Computed values

intermediate in the aqueous cleavage of the Ge-Ge bond of GeH2(GeH3)-GeH3 (a cluster model of germanium) by HF2⁻, 4 further explicit waters, etchant at 1 mol/L, direct path with no adduct; at this point: with the bond broken and a new group on the center | B3LYP-D4/C-PCM | Ge-Ge distance (bond to the leaving group): 3.555 Å | Ge-F distance (new bond): 1.887 Å | angle between the new bond and the bond to the leaving group: 162 degrees
the intermediate in the aqueous cleavage of the Ge-Ge bond of GeH2(GeH3)-GeH3 (a cluster model of germanium) by OH⁻, 2 further explicit waters, etchant at 1 mol/L, direct path with no adduct; at this point: with the bond broken and a new group on the center | B3LYP-D4/C-PCM | Ge-Ge distance (bond to the leaving group): 4.123 Å | Ge-O distance (new bond): 1.839 Å | angle between the new bond and the bond to the leaving group: 55 degrees